Calculated properties

diamond-cubic Ge, substitutional phosphorus, charge +1, defect conc. 1E20 cm-3, w/o free-carrier scattering
functional: r²SCAN + T-matrix and Boltzmann transport
remark: this method missed its lab check on dopants that give free carriers
mean phonon-defect scattering rate τ⁻¹ at 0.5 THz from the mass perturbation VM alone: 0.0035 ns⁻¹
mean phonon-defect scattering rate τ⁻¹ at 1 THz from the mass perturbation VM alone: 0.059 ns⁻¹
mean phonon-defect scattering rate τ⁻¹ at 1.5 THz from the mass perturbation VM alone: 0.36 ns⁻¹
mean phonon-defect scattering rate τ⁻¹ at 2 THz from the mass perturbation VM alone: 2.3 ns⁻¹
mean phonon-defect scattering rate τ⁻¹ at 3 THz from the mass perturbation VM alone: 13 ns⁻¹
mean phonon-defect scattering rate τ⁻¹ at 4 THz from the mass perturbation VM alone: 14 ns⁻¹

4H-SiC (P63mc), I on C's site, 4H polytype, hexagonal (h) C site, charge +3, no free-carrier scattering, 1e20 defects/cm³
functional: HSE06 (partly with r²SCAN force constants) + T-matrix and Boltzmann transport
remark: the same calculation in r2SCAN missed its lab check on dopants that give free carriers; from a small supercell, whose images affect the defect strongly
mean phonon-defect scattering rate τ⁻¹ at 2 THz from the mass perturbation VM alone: 1.6 ns⁻¹
mean phonon-defect scattering rate τ⁻¹ at 3 THz from the mass perturbation VM alone: 13 ns⁻¹
mean phonon-defect scattering rate τ⁻¹ at 4 THz from the mass perturbation VM alone: 110 ns⁻¹
mean phonon-defect scattering rate τ⁻¹ at 6 THz from the mass perturbation VM alone: 270 ns⁻¹
mean phonon-defect scattering rate τ⁻¹ at 8 THz from the mass perturbation VM alone: 76 ns⁻¹
mean phonon-defect scattering rate τ⁻¹ at 12 THz from the mass perturbation VM alone: 76 ns⁻¹

m-ZrO2, boron atom occupying a zirconium lattice site, defect charge -1, off-center B resembling an interstitial next to a vacancy, scattering by free carriers excluded, 1e20 defects per cm³
functional: PBEsol (partly with r²SCAN force constants) + T-matrix and Boltzmann transport
remark: the same calculation in r2SCAN missed its lab check on dopants that give free carriers; the host's anharmonic force constants fit less well than usual
mean phonon-defect scattering rate τ⁻¹ at 1.5 THz from the mass perturbation VM alone: 0.36 ns⁻¹
mean phonon-defect scattering rate τ⁻¹ at 2 THz from the mass perturbation VM alone: 1.1 ns⁻¹
mean phonon-defect scattering rate τ⁻¹ at 3 THz from the mass perturbation VM alone: 5.7 ns⁻¹
mean phonon-defect scattering rate τ⁻¹ at 4 THz from the mass perturbation VM alone: 15 ns⁻¹
mean phonon-defect scattering rate τ⁻¹ at 6 THz from the mass perturbation VM alone: 63 ns⁻¹
mean phonon-defect scattering rate τ⁻¹ at 8 THz from the mass perturbation VM alone: 62 ns⁻¹

wurtzite GaN (P63mc), Ba on Ga's site, charge -1, no free-carrier scattering, 1e20 defects/cm³
functional: r²SCAN + T-matrix and Boltzmann transport
remark: this method missed its lab check on dopants that give free carriers
mean phonon-defect scattering rate τ⁻¹ at 1 THz from the mass perturbation VM alone: 0.046 ns⁻¹
mean phonon-defect scattering rate τ⁻¹ at 1.5 THz from the mass perturbation VM alone: 0.27 ns⁻¹
mean phonon-defect scattering rate τ⁻¹ at 2 THz from the mass perturbation VM alone: 1.1 ns⁻¹
mean phonon-defect scattering rate τ⁻¹ at 3 THz from the mass perturbation VM alone: 12 ns⁻¹
mean phonon-defect scattering rate τ⁻¹ at 4 THz from the mass perturbation VM alone: 71 ns⁻¹
mean phonon-defect scattering rate τ⁻¹ at 6 THz from the mass perturbation VM alone: 26 ns⁻¹

cubic InAs (F-43m), magnesium atom occupying an indium lattice site, charge -1, defect conc. 1E20 cm-3, w/o free-carrier scattering
functional: r²SCAN + T-matrix and Boltzmann transport
remark: this method missed its lab check on dopants that give free carriers; the change in the bonds probably reaches beyond the atoms calculated; the host's gap nearly or wholly closes in this functional
mean phonon-defect scattering rate τ⁻¹ at 0.5 THz from the mass perturbation VM alone: 0.037 ns⁻¹
mean phonon-defect scattering rate τ⁻¹ at 1 THz from the mass perturbation VM alone: 0.78 ns⁻¹
mean phonon-defect scattering rate τ⁻¹ at 1.5 THz from the mass perturbation VM alone: 7.8 ns⁻¹
mean phonon-defect scattering rate τ⁻¹ at 2 THz from the mass perturbation VM alone: 40 ns⁻¹

C (Fd-3m), N on C's site, charge +1, no free-carrier scattering, 1e20 defects/cm³
functional: HSE06 (partly with r²SCAN force constants) + T-matrix and Boltzmann transport
remark: the same calculation in r2SCAN missed its lab check on dopants that give free carriers
mean phonon-defect scattering rate τ⁻¹ at 4 THz from the mass perturbation VM alone: 0.0011 ns⁻¹
mean phonon-defect scattering rate τ⁻¹ at 6 THz from the mass perturbation VM alone: 0.0060 ns⁻¹
mean phonon-defect scattering rate τ⁻¹ at 8 THz from the mass perturbation VM alone: 0.021 ns⁻¹
mean phonon-defect scattering rate τ⁻¹ at 12 THz from the mass perturbation VM alone: 0.14 ns⁻¹
mean phonon-defect scattering rate τ⁻¹ at 16 THz from the mass perturbation VM alone: 0.76 ns⁻¹
mean phonon-defect scattering rate τ⁻¹ at 24 THz from the mass perturbation VM alone: 2.7 ns⁻¹

GaInZnO4 (R3m), antimony atom occupying a zinc lattice site, ordered host, 1×10²⁰ defects per cm³ in charge state +1, excluding free-carrier scattering
functional: HSE06 (partly with r²SCAN force constants) + T-matrix and Boltzmann transport
remark: the same calculation in r2SCAN missed its lab check on dopants that give free carriers; the real, disordered material conducts heat much less well
mean phonon-defect scattering rate τ⁻¹ at 0.5 THz from the mass perturbation VM alone: 0.0037 ns⁻¹
mean phonon-defect scattering rate τ⁻¹ at 1 THz from the mass perturbation VM alone: 0.068 ns⁻¹
mean phonon-defect scattering rate τ⁻¹ at 1.5 THz from the mass perturbation VM alone: 0.45 ns⁻¹
mean phonon-defect scattering rate τ⁻¹ at 2 THz from the mass perturbation VM alone: 2.6 ns⁻¹
mean phonon-defect scattering rate τ⁻¹ at 3 THz from the mass perturbation VM alone: 25 ns⁻¹
mean phonon-defect scattering rate τ⁻¹ at 4 THz from the mass perturbation VM alone: 40 ns⁻¹

zincblende GaSb (F-43m), zinc atom occupying a gallium lattice site, charge -1, defect conc. 1E20 cm-3, w/o free-carrier scattering
functional: r²SCAN + T-matrix and Boltzmann transport
remark: this method missed its lab check on dopants that give free carriers
mean phonon-defect scattering rate τ⁻¹ at 0.5 THz from the mass perturbation VM alone: 7.4e-05 ns⁻¹
mean phonon-defect scattering rate τ⁻¹ at 1 THz from the mass perturbation VM alone: 0.0018 ns⁻¹
mean phonon-defect scattering rate τ⁻¹ at 1.5 THz from the mass perturbation VM alone: 0.029 ns⁻¹
mean phonon-defect scattering rate τ⁻¹ at 2 THz from the mass perturbation VM alone: 0.095 ns⁻¹
mean phonon-defect scattering rate τ⁻¹ at 3 THz from the mass perturbation VM alone: 0.010 ns⁻¹